When triclinic Hf3O8Zr (P1) is calculated with r2SCAN+rVV10, the mean atomic volume is 11.1 Å³ per atom.
We ran HSE06 on monoclinic Cu2Se3Zr (C2/m) and found that its calculated smallest direct gap is 1.32 eV and its calculated band gap with SOC is 1.00 eV.
We ran r²SCAN on tetragonal InTb5Zn4 (P4/mmm) (remark: 4f moments left out; the magnetic order is undecided) and found that its total magnetic moment per atom is 0.00 μB per atom.
When orthorhombic Ga4NiTb (Cmcm) is calculated with r²SCAN, the rigidity modulus is 54 GPa and the Young's modulus is 136 GPa.